Within r2SCAN meta-GGA, a neutral Th vacancy in Cu2ThH2 [P6/mmm, no. 191] (cell size N_atoms = 30) is found to have an average outward breathing displacement of the defect's nearest neighbours of 0.058 angstrom and a largest displacement of a host atom of 0.070 angstrom.